DFT results

crystal & space group & system & theory & result \\
\hline
Zr2TiGa2 & P4/mbm & (101) surface, 5.0 Å film & HSE06 & electronic density of states near the Fermi level (within about 0.2 eV) 0.445 states/eV per atom; DOS spin polarization near E$_{F}$ 15.30 %; maximum site-projected spin moment 0.987 μ_B \\
ScNi2P2 & I4/mmm & (100) surface, 3.7 Å film & r2SCAN+rVV10 & electronic density of states near the Fermi level (within about 0.2 eV) 0.799 states/eV per atom \\